DFT results

We ran r2SCAN on a neutral He interstitial in CaBi2SnO6 in R3 (40-atom cell) and found that its computed widest gap near the Fermi level is 3.483 eV and its computed gap between filled and empty levels is 3.483 eV.
We ran PBEsol on a neutral O vacancy (VO) (site 1 of 3) in In1 Na3 O8 P2 in C2/m (42-atom supercell, referenced to the pure elements) and found that its formation energy is 4.46 eV.
When Mn substituting for W (MnW) in Cl6 Rb1 W1 in R3̄m (1 out of 4) is calculated with PBEsol, the spin polarisation near the Fermi level is 43.68 %, the net spin moment of the cell is 5 μB and the largest spin moment on one atom is 2.776 μB.
When Cs6 Na2 Pb7 Sb1 in P1 (close dopant pair) is calculated with r2SCAN (remark: doubtful), the interaction energy of the pair (negative for attraction) is -0.230 eV.
We ran LDA on Bi4STe2Se3 in Cm (remark: doubtful: it includes the strain energy of another functional's geometry) and found that its energy of mixing from Bi4STe5 and Bi4SSe5 in the Cm structure is 9.440 meV/atom.
We ran r2SCAN on Au2 Bi1 In1 Sn1 in C2/m and found that its formation energy is -0.10 eV per atom.
We ran vdW-DF on a (110) slab of Co1 Cr1 Fe1 Ga1 in F4̄3m (6.0 Å thick film) (remark: doubtful: it includes the strain energy of another functional's geometry) and found that its surface energy is 1.80 J/m².
When a 2D slab of Ga3 In1 S1 Se3 in Pm (2 layers thick) is calculated with GW (G0W0 from PBEsol), the computed smallest direct gap is 2.667 eV.